Crystal	Space group	Case	Theory	Remark	Result
OH-terminated α-cristobalite SiO2(101) bearing 4.9 single Si–OH groups per square nanometer	-	Cl atom (in CH3Cl2HfO; bonded to Hf; Cl-Hf 2.39 Å) of the adsorbed product of the step O-HfCl3* + MeOH → O-HfCl2(OMe)* + HCl (earlier: HfCl4 binds at O-H and loses Cl as HCl), coverage 0.61 per nm²	r²SCAN ΔSCF on r²SCAN+rVV10 geometries	its lab check passed, but had no case like this; the product may have lower forms	Cl 2p3/2 XPS peak position on a binding-energy scale zeroed at the adsorbate-free surface's vacuum level and calibrated with one measured line 204.80 eV
YRhB4	Pbam	r2SCAN structure, axes c < a < b	PBEsol + Boltzmann transport with a constant mean free path	not checked against measurements	orbital MR (B ⊥ I, Bλ = 100 T nm, three-axis average) 1.4 %; orbital MR (B ⊥ I, Bλ = 1000 T nm, three-axis average) 56 %; longitudinal orbital magnetoresistance Δρ/ρ at Bℓ = 100 T nm, averaged over three axes 0.60 %; longitudinal orbital magnetoresistance Δρ/ρ at Bℓ = 1000 T nm, averaged over three axes 13 %
amorphous InGaZnO4	-	O atom (neighbours Ga at 1.86 Å (which has 4 O), Zn at 1.99 Å (4 O), In at 2.14 Å (6 O); 2.71 Å from the defect) at an O vacancy (charge 0; the missing O was bonded to 3 In and 1 Zn; nearest metals In at 1.5 Å, In at 2.0 Å, In at 2.4 Å, Zn at 2.5 Å and Zn at 3.1 Å), 1 eV broadening, energy scale calibrated to ZnO's measured peak	LAK with a full core hole on r²SCAN geometries	not checked against measurements; a learned potential made the glass	O K-edge XAS peak cross-section (1st of 2 peaks) 1.08 Mb; O K-edge XAS intensity at the top of peak 2 of 2 (as a cross section) 0.65 Mb
gas-phase conversion of Al(N(CH3)2)3 to Al(N(CH3)2)2(SiH3) by SiH4 with elimination of HN(CH3)2	-	-	ωB97X-D3(BJ)	-	Al-Si bond length in the first product (bond formed by the reaction) 2.43 Å; Mayer bond order between the newly bonded Al and Si atoms in the first product 0.93; Hirshfeld charge of Al in the first product 0.47 e; new H–N bond length in the second product 1.01 Å; Mayer bond order of the new H-N bond in the second product 0.98
an O vacancy near the interface of monoclinic HfO2(001) on amorphous SiO2	-	2.2 Å into the amorphous SiO2 from interface 1, total charge 0, reaction: among the atoms of Si-Si + a free H atom, a step that breaks Si-Si and Si-O and forms Si-H	LC-ωPBE + transition-state theory with a kT/h prefactor	one path at one site in one model; a more direct path may be much lower; not checked against measurements	common logarithm of the zero-point-corrected back-reaction rate in s⁻¹ at 125 °C -0.6; common logarithm of the zero-point-corrected back-reaction rate in s⁻¹ at 400 °C 5.1
reaction Ta(N(CH3)2)3* → Ta(N(CH3)2)2* + N(CH3)2* on N-terminated ε-TaN(10-11)	-	-	harmonic transition-state theory on RPBE//rev-vdW-DF2	-	200 °C forward rate constant, log10(k/s⁻¹) 7.7; 300 °C forward rate constant, log10(k/s⁻¹) 8.6; 400 °C forward rate constant, log10(k/s⁻¹) 9.2; log10 of the backward rate constant in site⁻¹ s⁻¹ at 300 °C and unit coverages 1.3
gaseous Si(SiMe3)F3	-	name: trifluoro(trimethylsilyl)silane	ωB97M-V//ωB97X-D3(BJ)	not checked against measurements; the ion is at best metastable	VDE of the anion 0.96 eV
gas-phase reaction GaF3(AsH3) → GaF3 + AsH3	-	-	r²SCAN-D4//PBE0-D3(BJ)	this method missed its lab check	enthalpy of bond dissociation at 298 K 73.1 kJ/mol